Relaxed structures from a DFT study of these cases:
- N on Si's site with added H near the interface of HfO2 on Si(001)
- N on Si's site near the interface of HfO2 on Si(001)

They can include metastable forms and reference structures, such as a clean host or a free molecule. Learned potentials proposed many of the starting structures, and made any amorphous part.

A periodic cell (H5Hf39NO90Si103, charge -2), relaxed in r2SCAN:
238
Lattice="10.8885 0 0 0 10.8885 0 -0.3885 -0.5417 31.6355" pbc="T T T"
O 1.308 9.326 0.121
O 1.25 4.178 0.206
Si 7.628 8.35 0.358
Si 0.155 10.473 0.395
Si 5.339 10.668 0.41
Si 2.426 3.067 0.519
Si 0.011 5.176 0.635
Si 7.44 3.154 0.71
Si 5.822 4.948 0.714
Si 2.366 8.189 0.657
Si 1.241 1.314 1.645
Si 9.31 9.463 1.667
Si 6.526 1.306 1.813
Si 3.913 9.449 1.848
Si 9.329 3.999 1.875
Si 3.98 4.08 1.933
Si 6.69 6.773 1.868
Si 1.134 6.733 1.973
Si 2.563 0.008 3.116
Si 8.005 -0.04 3.101
Si 10.739 2.593 3.134
Si 8.06 5.442 3.232
Si 5.276 8.091 3.217
Si 10.611 8.147 3.185
Si 5.23 2.624 3.283
Si 2.586 5.427 3.271
Si 9.354 1.296 4.531
Si 1.21 3.989 4.535
Si 6.654 9.493 4.522
Si 1.147 9.559 4.461
Si 3.866 1.274 4.608
Si 6.65 4.057 4.55
Si 3.919 6.772 4.629
Si 9.348 6.785 4.615
Si 2.509 8.213 5.833
Si 5.285 -0.067 5.928
Si 10.711 -0.023 5.922
Si 2.602 2.701 5.946
Si 8.018 2.685 5.913
Si 5.24 5.321 5.948
Si 10.734 5.395 5.875
Si 7.958 8.133 5.947
Si 1.104 6.896 7.157
Si 6.621 1.339 7.298
Si 1.193 1.364 7.27
Si 9.405 4.05 7.275
Si 6.584 6.743 7.272
Si 3.897 9.456 7.275
Si 9.321 9.517 7.292
Si 3.797 4.135 7.351
H 2.009 6.121 8.024
Si 2.552 -0.028 8.607
Si 5.224 2.726 8.599
Si 8.007 5.412 8.603
Si 10.677 8.157 8.643
Si 7.973 -0.024 8.672
Si -0.002 2.843 8.676
Si 5.091 7.941 8.664
N 2.673 5.273 9.735
Si 3.898 1.322 9.993
Si 9.439 1.402 9.979
Si 6.647 4.057 9.963
Si 9.359 6.741 10.009
Si 6.532 9.398 9.983
Si 1.217 9.489 9.979
Si 3.734 6.505 10.149
Si 1.434 4.223 10.155
Si -0.12 -0.012 11.326
Si 8.034 2.737 11.323
Si 7.941 8.068 11.345
Si 5.227 -0.064 11.354
Si 2.565 2.624 11.442
Si 5.343 5.365 11.42
Si 10.73 5.412 11.417
Si 2.555 8.133 11.375
Si 6.591 1.405 12.603
Si 9.353 9.486 12.567
Si 1.224 6.783 12.75
Si 1.205 1.284 12.817
Si 3.964 3.996 12.752
Si 9.369 4.051 12.79
Si 6.652 6.71 12.825
Si 3.883 9.474 12.786
Si 7.992 0.032 13.799
Si 10.68 8.157 13.977
Si 5.293 2.667 14.15
Si 2.654 5.401 14.094
Si 5.228 8.071 14.139
Si 2.555 -0.055 14.219
Si -0.116 2.712 14.166
Si 8.015 5.353 14.227
Si 6.692 9.582 15.152
Si 9.247 1.306 15.296
Si 9.48 6.755 15.429
Si 1.322 4.08 15.525
Si 1.129 9.407 15.454
Si 3.975 1.288 15.589
Si 6.612 4.002 15.627
Si 3.931 6.709 15.644
Si 8.127 8.334 16.434
Si 10.337 10.596 16.561
Si 0.351 5.855 16.726
Si 1.994 7.602 16.674
Si 5.572 -0.028 16.758
Si 7.701 2.273 16.797
Si 2.928 2.96 16.903
Si 5.157 5.192 17.113
O 9.184 9.485 17.22
O 6.994 7.649 17.345
O 6.658 1.086 17.359
O 4.043 4.011 17.622
O 10.584 0.434 18.032
H 8.411 2.804 17.989
O 5.026 9.876 17.986
H 2.163 8.031 18.082
O -0.007 5.416 18.248
O 2.366 2.336 18.319
O 5.749 5.755 18.547
Hf 5.978 8.003 19.023
Hf 9.222 10.236 19.306
O 7.711 8.99 19.419
Hf 0.988 1.4 19.455
O 1.676 10.302 19.547
O 3.913 7.895 19.589
Hf 3.683 10.003 19.703
O 10.573 2.845 19.796
O 8.083 0.904 19.896
O 4.322 1.07 19.934
O 8.578 6.159 19.855
O 5.965 3.018 20.04
Hf 10.115 4.866 19.975
Hf 3.925 3.179 20.166
O 10.112 8.753 20.31
Hf 6.825 4.968 20.436
O 2.476 4.571 20.482
O 5.485 9.746 20.641
O 8.497 3.781 20.652
O 10.485 0.384 20.789
Hf 6.241 0.921 20.775
O 6.515 7.138 20.751
O 4.812 5.074 21.046
O 2.077 1.976 21.07
Hf 3.341 6.63 21.138
Hf 8.378 7.858 21.175
Hf 9.211 2.019 21.382
Hf 0.861 9.594 21.477
O 0.351 5.289 21.551
O 1.522 7.658 21.577
O 2.953 10.079 21.638
O 7.631 9.904 21.893
O 7.314 1.954 22.192
O 4.03 2.904 22.223
Hf 1.674 3.819 22.282
O 4.422 7.679 22.337
O 9.145 6.362 22.422
O 6.901 4.954 22.492
O 5.245 0.498 22.648
O -0.222 2.841 22.562
Hf 3.201 0.887 22.735
Hf 5.703 9.129 22.754
O 3.037 5.449 22.934
O 10.195 8.751 22.862
Hf 0.17 6.778 23.003
Hf 5.014 4.543 23.212
O 7.419 7.972 23.249
O 1.078 -0.225 23.259
O 9.228 0.783 23.404
O 2.047 2.275 23.686
Hf 8.627 9.768 23.719
Hf 7.843 6.016 24.02
Hf 0.215 1.499 24.091
Hf 6.792 1.499 24.103
O 0.873 5.058 24.067
O 1.652 7.749 24.339
O 5.963 3.248 24.389
O 6.68 10.368 24.422
O 3.313 -0.227 24.49
O 5.739 6.002 24.514
O 9.947 6.671 24.842
O 4.974 8.607 24.757
Hf 2.628 6.013 24.958
O 3.673 4.263 25.098
O 8.559 4.43 25.221
Hf 1.665 9.596 25.265
O 0.265 2.882 25.541
O 5.152 1.343 25.619
O 8.855 9.63 25.709
O 0.736 0.422 25.793
O 8.003 1.528 25.771
Hf 10.535 4.828 25.778
O 7.668 7.058 25.839
Hf 4.779 10.285 25.908
Hf 5.693 7.272 26.097
Hf 4.406 3.014 26.41
O 3.681 6.856 26.486
O 1.43 5.697 26.558
Hf 9.425 7.79 26.575
O 0.351 8.737 26.707
O 3.049 9.514 26.785
Hf 7.828 3.292 26.869
O 5.974 4.193 26.89
O 6.229 9.203 27.054
Hf 8.019 -0.134 27.327
O 2.529 2.706 27.341
Hf 0.499 1.844 27.362
O 9.805 3.404 27.362
O 9.906 6.013 27.515
O 9.83 0.519 27.86
O 4.509 0.317 27.955
O 7.115 1.698 28.035
Hf 2.398 6.704 28.144
O 6.136 6.734 28.105
O 8.919 8.919 28.215
O 1.447 0.241 28.547
O 4.761 2.948 28.745
O 7.852 4.326 28.748
O 3.714 5.283 28.658
Hf -0.062 9.742 28.7
Hf 3.126 9.953 28.834
Hf 5.886 4.891 28.888
Hf 10.136 4.651 29.028
O 1.629 8.488 28.99
O 0.559 2.991 29.09
O 6.933 -0.455 29.193
Hf 2.535 3.629 29.162
O 1.241 5.388 29.173
O 4.315 8.37 29.171
Hf 6.318 8.473 29.194
Hf 5.653 1.168 29.3
O 7.47 7.331 30.454
O 10.212 10.261 30.508
O 4.399 -0.095 30.605
O 2.819 2.412 30.719
H 7.215 2.274 30.847
O 5.353 4.84 30.784
O 9.804 5.145 30.904
H 2.595 6.966 31.115
O 6.057 8.975 31.511

A periodic cell (H5Hf39NO90Si103, charge -2), relaxed in r2SCAN:
238
Lattice="10.8885 0 0 0 10.8885 0 -0.3885 -0.5417 31.6355" pbc="T T T"
O 1.397 9.383 0.149
O 1.275 4.192 0.236
Si 7.691 8.394 0.386
Si 0.215 10.498 0.42
Si 5.395 10.716 0.441
Si 2.462 3.091 0.551
Si 7.507 3.197 0.747
Si 5.904 5 0.747
Si 0.045 5.203 0.658
Si 2.449 8.254 0.713
Si 1.286 1.339 1.696
Si 9.38 9.489 1.707
Si 6.585 1.35 1.841
Si 9.38 4.035 1.939
Si 4.034 4.138 1.925
Si 6.804 6.809 1.928
Si 3.978 9.538 1.917
Si 1.197 6.768 1.977
Si 8.068 0.001 3.119
Si 2.608 0.071 3.222
Si 10.785 2.618 3.177
Si 5.359 8.147 3.225
Si 10.691 8.168 3.227
Si 5.282 2.695 3.284
Si 2.64 5.457 3.286
Si 8.188 5.5 3.348
Si 6.728 9.537 4.538
Si 1.209 9.551 4.543
Si 9.402 1.315 4.57
Si 1.238 4.037 4.564
Si 6.717 4.087 4.571
Si 3.985 6.835 4.609
Si 3.925 1.409 4.674
Si 9.552 6.804 4.759
Si 5.354 0.021 5.907
Si 8.077 2.73 5.936
Si 5.341 5.432 5.928
Si 2.601 8.201 5.909
Si 8.064 8.175 5.942
Si 10.741 -0.025 5.963
Si 2.569 2.788 6.039
Si 0.119 5.451 6.104
Si 3.976 9.559 7.234
Si 1.182 1.372 7.327
Si 6.641 1.405 7.3
Si 9.469 4.079 7.291
Si 6.691 6.814 7.272
Si 9.393 9.487 7.346
Si 3.866 4.304 7.378
Si 1.71 6.752 7.552
N 3.065 5.679 8.157
Si 2.556 -0.04 8.613
Si 8.038 5.417 8.606
Si 10.771 8.04 8.643
Si 5.265 8.138 8.593
Si 7.966 -0.032 8.668
Si 10.74 2.722 8.732
Si 5.202 2.765 8.654
H 2.44 7.689 8.723
Si 3.682 6.681 9.559
Si 3.845 1.342 10.009
Si 9.346 1.334 10
Si 1.202 4.109 10.045
Si 6.654 4.071 9.963
Si 9.358 6.739 10.033
Si 1.188 9.475 9.982
Si 6.572 9.473 10.003
Si 5.121 5.388 11.154
Si 10.725 -0.036 11.321
Si 7.989 2.718 11.333
Si 2.528 8.009 11.251
Si 7.901 8.055 11.339
Si 5.176 -0.062 11.355
Si 2.438 2.663 11.379
Si 10.674 5.332 11.41
Si 6.537 1.397 12.606
Si 3.89 4.007 12.649
Si 9.312 9.463 12.565
Si 1.187 6.73 12.694
Si 6.478 6.676 12.683
Si 3.822 9.392 12.715
Si 1.158 1.28 12.785
Si 9.3 4.037 12.799
Si 7.946 0.015 13.79
Si 10.646 8.115 13.935
Si -0.17 2.69 14.147
Si 5.21 2.678 14.094
Si 7.872 5.34 14.144
Si 2.609 5.374 14.055
Si 5.165 8.038 14.102
Si 2.493 -0.108 14.154
Si 6.636 9.548 15.121
Si 9.201 1.287 15.289
Si 9.392 6.721 15.352
Si 1.079 9.373 15.425
Si 3.916 1.254 15.528
Si 1.278 4.049 15.491
Si 6.528 3.99 15.589
Si 3.868 6.679 15.622
Si 8.082 8.312 16.403
Si 10.292 10.57 16.541
Si 1.919 7.559 16.646
Si 5.517 -0.05 16.72
Si 0.267 5.816 16.668
Si 7.634 2.262 16.759
Si 2.879 2.924 16.872
Si 5.096 5.165 17.097
O 9.14 9.456 17.201
O 6.597 1.069 17.321
O 6.967 7.626 17.337
O 3.992 3.972 17.611
O 10.555 0.397 18.018
H 8.32 2.811 17.958
O 4.979 9.864 17.967
H 2.088 7.96 18.065
O -0.089 5.38 18.195
O 2.319 2.292 18.287
O 5.698 5.731 18.53
Hf 5.94 7.987 19.001
Hf 9.188 10.213 19.291
Hf 0.954 1.376 19.44
O 7.671 8.976 19.413
O 1.645 10.28 19.547
O 3.876 7.886 19.581
Hf 3.653 9.993 19.692
O 10.544 2.826 19.787
O 8.053 0.886 19.882
O 4.292 1.06 19.928
Hf 10.085 4.849 19.949
O 8.549 6.147 19.858
O 5.933 3.005 20.035
Hf 3.893 3.166 20.154
O 10.073 8.738 20.312
Hf 6.791 4.955 20.42
O 2.444 4.561 20.471
O 8.467 3.768 20.633
O 5.451 9.737 20.635
O 6.476 7.121 20.729
O 10.453 0.366 20.782
Hf 6.213 0.908 20.765
O 4.78 5.062 21.041
O 2.047 1.967 21.056
Hf 3.316 6.621 21.131
Hf 8.336 7.84 21.163
Hf 9.185 2.006 21.366
O 0.312 5.276 21.537
Hf 0.831 9.583 21.476
O 1.494 7.647 21.577
O 2.924 10.073 21.635
O 7.592 9.899 21.894
O 7.291 1.944 22.178
O 4.001 2.895 22.216
Hf 1.639 3.808 22.268
O 4.395 7.671 22.334
O 9.116 6.361 22.428
O 6.872 4.956 22.48
O 5.221 0.492 22.645
O -0.253 2.825 22.557
Hf 3.175 0.881 22.727
Hf 5.669 9.128 22.751
O 3.01 5.437 22.93
O 10.172 8.745 22.867
Hf 0.141 6.768 22.997
Hf 4.99 4.532 23.204
O 7.382 7.963 23.242
O 1.055 -0.236 23.263
O 9.196 0.771 23.407
O 2.015 2.266 23.675
Hf 8.599 9.754 23.713
Hf 7.812 6.01 24.016
Hf 0.187 1.487 24.09
Hf 6.779 1.496 24.092
O 0.847 5.05 24.061
O 1.633 7.739 24.345
O 5.961 3.247 24.375
O 6.649 10.365 24.431
O 3.298 -0.233 24.49
O 5.709 5.995 24.517
O 9.928 6.666 24.845
O 4.95 8.597 24.764
Hf 2.608 6 24.95
O 3.651 4.245 25.096
O 8.536 4.426 25.217
Hf 1.656 9.59 25.266
O 0.244 2.871 25.543
O 5.132 1.351 25.615
O 8.843 9.626 25.706
O 0.724 0.414 25.797
O 7.986 1.526 25.769
Hf 10.509 4.818 25.775
O 7.644 7.055 25.838
Hf 4.778 10.287 25.902
Hf 5.67 7.266 26.104
Hf 4.383 3.01 26.419
O 3.659 6.832 26.495
O 1.407 5.674 26.551
Hf 9.407 7.786 26.573
O 0.341 8.725 26.72
O 3.05 9.507 26.791
Hf 7.802 3.295 26.865
O 5.947 4.197 26.893
O 6.224 9.211 27.054
Hf 8.007 -0.126 27.32
Hf 0.484 1.838 27.366
O 2.512 2.708 27.359
O 9.781 3.396 27.363
O 9.887 6.008 27.517
O 9.821 0.51 27.869
O 4.497 0.335 27.958
O 7.104 1.709 28.033
Hf 2.348 6.679 28.133
O 6.124 6.743 28.121
O 8.902 8.915 28.219
O 1.439 0.232 28.549
O 7.836 4.336 28.747
O 3.684 5.295 28.704
Hf -0.068 9.736 28.705
O 4.749 2.965 28.774
Hf 3.13 9.942 28.827
Hf 5.863 4.9 28.899
Hf 10.094 4.641 29.035
O 1.639 8.472 28.99
O 0.531 2.983 29.1
O 6.94 -0.436 29.193
Hf 2.504 3.627 29.181
O 1.204 5.38 29.179
O 4.369 8.433 29.229
Hf 6.363 8.486 29.205
Hf 5.64 1.176 29.302
O 7.529 7.381 30.481
O 10.246 10.25 30.531
O 4.446 -0.045 30.645
O 2.815 2.415 30.733
O 5.435 4.904 30.818
H 7.303 2.323 30.891
O 9.809 5.126 30.925
H 2.729 7.048 31.189
O 6.107 9.011 31.56

A periodic cell (H5Hf39NO90Si103, charge -2), relaxed in r2SCAN:
238
Lattice="10.8885 0 0 0 10.8885 0 -0.3885 -0.5417 31.6355" pbc="T T T"
O 1.277 9.392 0.16
O 1.143 4.186 0.259
Si 7.571 8.394 0.397
Si 0.117 10.533 0.421
Si 5.29 10.717 0.441
Si 2.361 3.119 0.561
Si 5.777 5 0.734
Si 10.829 5.232 0.67
Si 2.344 8.281 0.733
Si 7.394 3.208 0.757
Si 1.191 1.374 1.698
Si 9.26 9.517 1.677
Si 6.472 1.359 1.845
Si 6.618 6.822 1.914
Si 3.863 9.57 1.943
Si 3.927 4.143 1.954
Si 9.245 4.083 1.958
Si 1.101 6.783 1.99
Si 7.957 0.007 3.119
Si 2.494 0.117 3.232
Si 10.691 2.664 3.177
Si 10.563 8.193 3.184
Si 5.175 2.691 3.309
Si 2.551 5.483 3.308
Si 7.942 5.495 3.345
Si 5.213 8.149 3.261
Si 9.306 1.346 4.544
Si 6.609 9.543 4.543
Si 1.087 9.578 4.495
Si 1.151 4.076 4.589
Si 9.327 6.836 4.637
Si 3.829 1.423 4.717
Si 6.507 4.093 4.678
Si 3.845 6.85 4.686
Si 5.244 -0.006 5.942
Si 10.649 0.001 5.921
Si 7.976 2.723 5.93
Si 10.735 5.511 5.941
Si 2.388 8.219 5.901
Si 7.96 8.201 5.946
Si 2.501 2.832 6.098
Si 5.111 5.466 6.126
Si 3.83 9.512 7.234
Si 1.15 1.335 7.29
Si 6.623 1.344 7.302
Si 9.41 4.07 7.254
Si 1.227 6.782 7.34
Si 6.692 6.753 7.283
Si 9.304 9.55 7.317
H 4.051 6.874 7.379
Si 3.768 4.177 7.684
Si 4.945 7.802 8.404
Si 2.543 -0.02 8.623
Si -0.065 2.789 8.643
Si 8.059 5.402 8.622
Si 10.693 8.139 8.57
Si 7.936 -0.037 8.694
Si 5.269 2.679 8.693
N 2.953 4.936 9.128
Si 1.525 4.126 9.912
Si 3.783 6.366 9.911
Si 6.495 9.333 9.911
Si 1.214 9.44 9.943
Si 3.929 1.262 10.028
Si 9.424 1.357 9.973
Si 6.706 4.038 9.985
Si 9.413 6.755 9.99
Si 2.573 7.979 11.225
Si 5.282 -0.131 11.34
Si -0.104 -0.048 11.298
Si 8.072 2.701 11.334
Si -0.011 5.397 11.275
Si 7.95 8.063 11.293
Si 2.596 2.63 11.393
Si 5.32 5.33 11.366
Si 9.362 9.455 12.533
Si 6.604 1.372 12.595
Si 3.988 3.966 12.738
Si 9.481 4.029 12.697
Si 1.271 6.742 12.713
Si 3.909 9.358 12.681
Si 1.226 1.27 12.761
Si 6.661 6.688 12.754
Si 8.015 -0.001 13.779
Si 10.707 8.127 13.92
Si 2.586 -0.12 14.117
Si 5.318 2.635 14.133
Si -0.076 2.684 14.136
Si 8.068 5.328 14.124
Si 2.685 5.37 14.075
Si 5.254 8.025 14.101
Si 6.706 9.547 15.123
Si 9.275 1.281 15.264
Si 9.503 6.731 15.373
Si 1.151 9.38 15.4
Si 3.988 1.23 15.536
Si 1.351 4.051 15.504
Si 6.659 3.987 15.567
Si 3.961 6.68 15.62
Si 8.151 8.307 16.403
Si 10.363 10.572 16.531
Si 2.017 7.581 16.633
Si 5.589 -0.059 16.73
Si 0.368 5.833 16.69
Si 7.723 2.25 16.754
Si 2.958 2.916 16.868
Si 5.195 5.163 17.077
O 9.209 9.459 17.19
O 6.673 1.067 17.311
O 7.037 7.619 17.336
O 4.095 3.959 17.559
O 10.616 0.405 18.006
H 8.422 2.78 17.953
H 2.185 8.018 18.04
O 5.051 9.858 17.975
O -0.003 5.41 18.215
O 2.392 2.313 18.293
O 5.767 5.725 18.521
Hf 5.995 7.985 18.998
Hf 9.24 10.224 19.282
Hf 1.009 1.39 19.436
O 7.719 8.988 19.409
O 1.695 10.292 19.544
O 3.929 7.883 19.578
Hf 3.703 9.993 19.698
O 10.593 2.836 19.775
O 8.099 0.89 19.88
O 4.345 1.059 19.927
O 8.601 6.154 19.859
O 5.982 3.009 20.045
Hf 10.136 4.859 19.953
Hf 3.944 3.167 20.172
O 10.117 8.75 20.309
Hf 6.839 4.958 20.429
O 2.488 4.563 20.471
O 8.517 3.775 20.636
O 5.494 9.735 20.644
O 6.527 7.124 20.725
O 10.5 0.378 20.769
Hf 6.262 0.899 20.775
O 4.823 5.067 21.04
O 2.092 1.969 21.058
Hf 3.354 6.625 21.133
Hf 8.381 7.853 21.166
Hf 9.227 2.011 21.365
O 0.356 5.287 21.541
Hf 0.873 9.593 21.474
O 1.532 7.656 21.576
O 2.968 10.074 21.636
O 7.627 9.916 21.897
O 7.335 1.944 22.184
O 4.036 2.903 22.223
Hf 1.681 3.818 22.273
O 4.439 7.669 22.333
O 9.152 6.371 22.429
O -0.212 2.834 22.549
O 6.912 4.962 22.486
O 5.252 0.5 22.648
Hf 3.205 0.884 22.735
Hf 5.702 9.134 22.761
O 3.041 5.444 22.933
O 10.205 8.758 22.865
Hf 0.176 6.779 23.001
Hf 5.026 4.545 23.21
O 7.418 7.975 23.239
O 1.09 -0.217 23.251
O 9.239 0.778 23.408
O 2.052 2.279 23.681
Hf 8.63 9.767 23.719
Hf 7.848 6.022 24.022
Hf 0.221 1.502 24.09
Hf 6.799 1.502 24.097
O 0.872 5.059 24.067
O 1.657 7.747 24.343
O 5.988 3.254 24.373
O 6.679 10.37 24.43
O 3.317 -0.228 24.49
O 5.743 6.003 24.517
O 9.95 6.676 24.848
O 4.974 8.609 24.762
Hf 2.628 6.007 24.961
O 3.679 4.258 25.104
O 8.555 4.439 25.229
Hf 1.665 9.596 25.27
O 0.258 2.886 25.542
O 5.144 1.356 25.617
O 8.853 9.636 25.714
O 0.74 0.428 25.794
O 7.997 1.53 25.777
Hf 10.531 4.833 25.784
O 7.667 7.071 25.839
Hf 4.781 10.294 25.91
Hf 5.692 7.275 26.102
Hf 4.388 3.01 26.429
O 3.677 6.86 26.488
O 1.429 5.695 26.564
Hf 9.429 7.798 26.581
O 0.354 8.742 26.711
O 3.047 9.524 26.79
Hf 7.817 3.297 26.872
O 5.958 4.188 26.903
O 6.222 9.208 27.063
Hf 8.013 -0.132 27.333
Hf 0.488 1.852 27.366
O 2.518 2.71 27.355
O 9.795 3.414 27.367
O 9.903 6.021 27.524
O 9.823 0.527 27.863
O 4.505 0.329 27.96
O 7.108 1.701 28.044
Hf 2.391 6.717 28.148
O 6.13 6.741 28.115
O 8.922 8.928 28.223
O 1.437 0.254 28.554
O 3.704 5.294 28.661
Hf -0.074 9.757 28.725
O 4.748 2.953 28.777
O 7.841 4.333 28.752
Hf 3.113 9.968 28.838
Hf 5.874 4.897 28.901
Hf 10.121 4.662 29.042
O 1.614 8.501 29.005
O 0.545 3.007 29.095
O 6.922 -0.456 29.208
Hf 2.518 3.647 29.175
O 1.233 5.407 29.193
O 4.289 8.373 29.172
Hf 6.288 8.48 29.208
Hf 5.649 1.173 29.311
O 7.421 7.365 30.496
O 10.2 10.313 30.522
O 4.364 -0.071 30.613
O 2.76 2.474 30.763
O 5.34 4.88 30.797
H 7.189 2.321 30.897
O 9.758 5.166 30.912
H 2.645 7.088 31.214
O 5.99 9.006 31.55

A periodic cell (H5Hf39NO90Si103, charge -2), relaxed in r2SCAN:
238
Lattice="10.8885 0 0 0 10.8885 0 -0.3885 -0.5417 31.6355" pbc="T T T"
O 1.369 9.305 0.155
O 1.26 4.118 0.259
Si 7.669 8.338 0.388
Si 0.203 10.436 0.42
Si 5.385 10.667 0.432
Si 2.461 3.029 0.554
Si 7.493 3.136 0.74
Si 5.888 4.938 0.743
Si 0.037 5.141 0.662
Si 2.417 8.161 0.693
Si 1.293 1.257 1.711
Si 9.369 9.422 1.711
Si 6.581 1.284 1.832
Si 9.372 3.97 1.923
Si 4.026 4.071 1.936
Si 6.766 6.747 1.934
Si 3.971 9.425 1.873
Si 1.171 6.704 2
Si 8.057 10.824 3.116
Si 10.781 2.564 3.17
Si 5.315 8.064 3.248
Si 10.663 8.105 3.249
Si 2.591 10.791 3.194
Si 5.269 2.604 3.27
Si 2.63 5.403 3.292
Si 8.173 5.432 3.315
Si 6.726 4.008 4.528
Si 6.713 9.459 4.534
Si 3.932 1.216 4.589
Si 9.41 1.25 4.554
Si 1.245 3.983 4.573
Si 1.203 9.424 4.62
Si 3.945 6.748 4.672
Si 9.483 6.752 4.758
Si 5.333 -0.099 5.923
Si 2.586 2.581 5.893
Si 8.064 2.643 5.907
Si 5.38 5.356 5.888
Si 10.741 -0.066 5.964
Si 8.017 8.12 5.978
Si 0.009 5.367 6.084
Si 2.551 8.023 6.081
Si 4.095 3.861 7.133
Si 1.19 1.347 7.313
Si 6.707 1.264 7.275
Si 9.376 4.044 7.283
Si 6.617 6.766 7.311
Si 3.915 9.495 7.29
Si 9.374 9.478 7.336
Si 1.315 6.65 7.695
H 3.252 4.718 7.983
Si 2.552 -0.021 8.633
Si 5.355 2.609 8.632
Si 8.016 5.43 8.627
Si 8.017 -0.055 8.697
Si -0.071 2.837 8.664
Si 5.115 8.02 8.652
Si 10.701 8.137 8.731
N 2.109 5.86 9.145
Si 3.87 1.362 9.996
Si 9.384 1.435 10.01
Si 6.62 4.104 9.962
Si 1.271 4.436 9.965
Si 3.542 6.681 9.962
Si 6.513 9.464 10.013
Si 1.179 9.561 10.031
Si 9.296 6.79 10.068
Si 10.718 0.059 11.341
Si 2.538 2.844 11.277
Si 7.989 2.793 11.333
Si 5.136 5.408 11.257
Si 5.185 -0.004 11.365
Si 10.678 5.482 11.444
Si 7.88 8.128 11.361
Si 2.499 8.198 11.402
Si 6.552 1.457 12.607
Si 9.306 9.543 12.576
Si 1.172 1.447 12.712
Si 3.916 4.055 12.73
Si 6.504 6.752 12.724
Si 9.323 4.098 12.793
Si 1.201 6.818 12.778
Si 3.846 9.537 12.791
Si 7.952 0.087 13.777
Si 10.627 8.211 13.939
Si 2.497 0.062 14.126
Si 5.242 2.712 14.104
Si -0.153 2.781 14.148
Si 2.627 5.441 14.073
Si 7.914 5.42 14.138
Si 5.171 8.114 14.118
Si 6.642 9.638 15.117
Si 9.2 1.363 15.269
Si 9.408 6.809 15.363
Si 1.069 9.501 15.376
Si 3.924 1.338 15.548
Si 1.291 4.143 15.51
Si 6.553 4.061 15.569
Si 3.887 6.748 15.626
Si 8.083 8.393 16.377
Si 10.287 -0.239 16.509
Si 1.938 7.681 16.584
Si 5.521 0.019 16.71
Si 7.641 2.333 16.736
Si 0.295 5.925 16.658
Si 2.892 3.009 16.87
Si 5.121 5.235 17.076
O 9.15 9.526 17.182
O 6.596 1.15 17.304
O 6.97 7.697 17.312
O 4.021 4.044 17.596
H 8.336 2.877 17.933
O 10.57 0.458 17.995
H 2.139 8.126 17.986
O 4.993 9.923 17.955
O -0.059 5.471 18.185
O 2.35 2.369 18.294
O 5.734 5.785 18.512
Hf 5.962 8.031 18.99
Hf 9.211 10.251 19.267
Hf 0.973 1.416 19.417
O 7.697 9.01 19.405
O 1.657 10.322 19.531
O 3.89 7.917 19.567
Hf 3.664 10.023 19.671
O 10.564 2.869 19.767
O 8.566 6.185 19.849
O 8.063 0.913 19.866
O 4.298 1.092 19.927
Hf 10.106 4.891 19.921
O 5.944 3.037 20.023
Hf 3.902 3.199 20.131
O 10.093 8.775 20.294
Hf 6.805 4.993 20.403
O 2.455 4.594 20.463
O 8.483 3.804 20.604
O 5.465 9.769 20.618
Hf 6.223 0.943 20.75
O 6.495 7.16 20.723
O 10.468 0.407 20.762
O 2.055 1.996 21.045
O 4.793 5.094 21.021
Hf 3.326 6.648 21.114
Hf 8.359 7.875 21.154
Hf 9.197 2.046 21.34
O 0.32 5.299 21.525
Hf 0.842 9.611 21.457
O 1.502 7.673 21.568
O 2.934 10.1 21.618
O 7.603 9.915 21.892
O 7.309 1.972 22.163
O 4.01 2.922 22.198
Hf 1.65 3.83 22.254
O 4.404 7.695 22.32
O 9.126 6.382 22.421
O -0.246 2.845 22.548
O 6.884 4.978 22.465
O 5.238 0.52 22.634
Hf 3.191 0.906 22.708
Hf 5.683 9.145 22.734
O 3.023 5.459 22.919
O 10.175 8.763 22.851
Hf 0.15 6.787 22.985
Hf 5.003 4.548 23.186
O 7.392 7.98 23.243
O 1.06 -0.222 23.252
O 9.197 0.789 23.411
O 2.026 2.282 23.662
Hf 8.608 9.769 23.711
Hf 7.822 6.024 24.005
Hf 0.196 1.502 24.073
Hf 6.793 1.51 24.075
O 0.856 5.063 24.05
O 1.64 7.751 24.339
O 5.972 3.259 24.355
O 6.65 10.38 24.425
O 3.309 -0.22 24.474
O 5.718 6.003 24.508
O 9.936 6.673 24.838
O 4.96 8.603 24.753
Hf 2.616 6.009 24.939
O 3.659 4.254 25.085
O 8.542 4.433 25.214
Hf 1.666 9.603 25.25
O 0.253 2.878 25.535
O 5.138 1.365 25.607
O 8.841 9.627 25.706
O 0.728 0.423 25.784
O 7.985 1.527 25.771
Hf 10.516 4.823 25.764
O 7.651 7.055 25.836
Hf 4.792 10.296 25.883
Hf 5.676 7.272 26.095
Hf 4.382 3.016 26.409
O 1.415 5.676 26.543
O 3.667 6.834 26.49
Hf 9.415 7.786 26.566
O 0.344 8.737 26.711
O 3.06 9.51 26.772
Hf 7.809 3.291 26.858
O 5.952 4.187 26.896
O 6.229 9.209 27.05
Hf 8.011 -0.132 27.322
Hf 0.487 1.835 27.355
O 2.516 2.703 27.353
O 9.789 3.392 27.358
O 9.897 6.006 27.513
O 9.828 0.504 27.867
O 4.508 0.327 27.951
O 7.114 1.702 28.041
Hf 2.359 6.665 28.126
O 6.128 6.731 28.114
O 8.907 8.906 28.218
O 1.447 0.223 28.543
O 7.842 4.329 28.748
O 3.693 5.278 28.694
Hf -0.059 9.728 28.693
O 4.752 2.951 28.775
Hf 3.138 9.931 28.805
Hf 5.87 4.888 28.898
Hf 10.105 4.631 29.026
O 1.648 8.461 28.979
O 0.539 2.972 29.097
O 6.944 -0.452 29.195
Hf 2.515 3.608 29.179
O 1.216 5.363 29.175
O 4.374 8.419 29.22
Hf 6.368 8.468 29.2
Hf 5.647 1.164 29.299
O 7.509 7.325 30.484
O 10.253 10.212 30.533
O 4.449 -0.073 30.644
O 2.812 2.384 30.734
O 5.415 4.855 30.82
H 7.304 2.269 30.885
O 9.825 5.088 30.928
H 2.645 6.929 31.157
O 6.108 8.972 31.552
